Computed values

NaBaScSi₂O₇ (P2₁/m, #11)
functional: r2SCAN
Vzz(Na): -1.13 ×10²¹ V/m²
quadrupole asymmetry parameter for sodium: 0.23
Na quadrupolar coupling constant CQ (absolute value): 2.84 MHz
max. NQR freq. (Na): 1.43 MHz
Vzz(Ba): 5.73 ×10²¹ V/m²
quadrupole asymmetry parameter for barium: 0.87

Nb-Ir-Ga-Bi compound Nb₂Ir₂GaBi (I4̄2d, #122)
functional: r2SCAN
Vzz(Nb): -3.76 ×10²¹ V/m²
quadrupole asymmetry parameter for niobium: 0.90
Nb quadrupolar coupling constant CQ (absolute value): 29.1 MHz
max. NQR freq. (Nb): 4.51 MHz
Vzz(Ga): -0.89 ×10²¹ V/m²
quadrupole asymmetry parameter for gallium: 0.00

Nb₄W₂Ga₃C₃ (niobium tungsten gallium carbide) (C2/c, #15)
functional: r2SCAN
Vzz(W): 1.80 ×10²¹ V/m²
quadrupole asymmetry parameter for tungsten: 0.25

Ni-Rh-Ga-Al compound Ni₂Rh₄GaAl (P4/mmm, #123)
functional: r2SCAN
Vzz(Rh): -0.46 ×10²¹ V/m²
quadrupole asymmetry parameter for rhodium: 0.88
Vzz(Ga): 0.15 ×10²¹ V/m²
quadrupole asymmetry parameter for gallium: 0.00
Ga quadrupolar coupling constant CQ (absolute value): 0.630 MHz
max. NQR freq. (Ga): 0.315 MHz

FeNiZn2 (P4/mmm)
functional: r2SCAN
Vzz(Fe): 6.14 ×10²¹ V/m²
quadrupole asymmetry parameter for iron: 0.00
Vzz(Ni): 2.95 ×10²¹ V/m²
quadrupole asymmetry parameter for nickel: 0.00
Ni quadrupolar coupling constant CQ (absolute value): 11.6 MHz
max. NQR freq. (Ni): 5.78 MHz

Sc₅Bi₂Sb₂ (scandium bismuth antimonide) (Cmce, #64)
functional: r2SCAN
Vzz(Bi): -15.8 ×10²¹ V/m²
quadrupole asymmetry parameter for bismuth: 0.88
Bi quadrupolar coupling constant CQ (absolute value): 161 MHz
max. NQR freq. (Bi): 25.1 MHz
Vzz(Sb): 4.73 ×10²¹ V/m²
quadrupole asymmetry parameter for antimony: 0.15

KGaHfCl6 (P-31c)
functional: r2SCAN+rVV10
Vzz(Cl): 7.22 ×10²¹ V/m²
quadrupole asymmetry parameter for chlorine: 0.43
Cl quadrupolar coupling constant CQ (absolute value): 14.3 MHz
max. NQR freq. (Cl): 7.35 MHz

C₁₆H₁₈BrNO₂ (P2₁, #4)
functional: r2SCAN+rVV10
Vzz(N): 2.53 ×10²¹ V/m²
quadrupole asymmetry parameter for nitrogen: 0.21
N quadrupolar coupling constant CQ (absolute value): 1.25 MHz
max. NQR freq. (N): 1.01 MHz
Vzz(Br): 71.9 ×10²¹ V/m²
quadrupole asymmetry parameter for bromine: 0.13